DFT results

Q: What does PET-OMat-S (machine-learned potential) give for Se(Cl) (site 1 of 2) in Na₂PbMnCl₆ (space group R3) (on 1 of 24 sublattice sites)?
A: The substitutional energy is 2.4 eV.

Q: What does r²SCAN+SOC give for Au(Pt) (site 2 of 4) in Hf₂Pt₉Zn (space group P4/mmm) (on 1 of 18 sublattice sites) (remark: doubtful: it includes the strain energy of another functional's geometry)?
A: The substitutional energy is 0.7 eV.

Q: What does WC give for Pb(Sb) in ordered SrPd₂P₁.₅Sb₀.₅ (space group P4̄m2) (on 1 of 4 sublattice sites) (remark: doubtful: it includes the strain energy of another functional's geometry)?
A: The substitutional energy is 0.7 eV.

Q: What does DFT (r2SCAN) give for Zr substituting for Y in YScB4 (space group P6/mmm) (1 in 9)?
A: The substitutional energy is -1.0 eV.

Task: estimate the DFT (r2SCAN) result for Ge(Ga) in LaIr₂Ga₂ (space group I4/mmm) (on 1 of 10 sublattice sites).
Answer: substitutional energy -0.3 eV

Task: estimate the DFT (PBEsol) result for Sb(Se) (site 4 of 4) in BeZn₃Se₄ (space group R3m) (on 1 of 16 sublattice sites).
Answer: substitutional energy 2.6 eV

Q: What does DFT (r2SCAN) give for Nb-site vanadium in NbPd₂Al₃ (space group P4/mmm) (on 1 of 4 sublattice sites)?
A: The substitutional energy is 0.4 eV.

Task: estimate the hybrid DFT (HSE06) result for I(Se) in MgCu₂SnSe₄ (space group P4̄2m) (on 1 of 16 sublattice sites) (remark: doubtful: it includes the strain energy of another functional's geometry).
Answer: substitutional energy 0.9 eV